Computed values

| compound | symmetry | case | theory | remark | result |
|---|---|---|---|---|---|
| In3PAs2 | I-4m2 | biaxially strained by -1.5% in the (001) plane | GGA-PBEsol | - | lattice parameter a 4.198 Å; c-axis lattice parameter 18.32 Å |
| Ta3WMo2 intermetallic | Amm2 | Ag_Mo (14-fold site), Ag doping level: 12.5% | r²SCAN | - | lattice parameter a 3.219 Å; unit-cell parameter b 4.620 Å; c-axis lattice parameter 13.55 Å; average nearest-neighbor distance at the 14-coordinate dopant site 2.979 Å; change in average atomic volume 0.391 % |
| HfZrC2 (hafnium zirconium carbide) | R-3m | (10-10)-oriented surface, 4.7 Å thick layer | PET-OMAD-S (machine-learned potential) | - | γ_surf 3.92 J/m2 |
| CdSnMoO6 | P312 | neutral H interstitial, 27-atom cell | PW91 | - | calculated widest DOS gap near the Fermi level E_F 1.738 eV; calculated highest occupied to lowest unoccupied eigenvalue gap 0.089 eV |
| Ni2Al5 intermetallic | R-3m | (11-20)-oriented surface, 7.1 Å thick layer | r²SCAN | doubtful: it includes the strain energy of another functional's geometry | γ_surf 1.45 J/m2 |
| Ta3CN2 | Amm2 | - | GGA-PBEsol | - | enthalpy of formation -1.04 eV per atom |
| (111)-oriented cubic Ag2O surface | Pn-3m | 8.3 Å thick layer | r²SCAN | - | electron affinity (EA) 4.45 eV |
| (010)-oriented M-YTaO4 surface | C2/c | 5.5 Å thick layer | revTPSS | - | electron affinity (EA) 2.80 eV |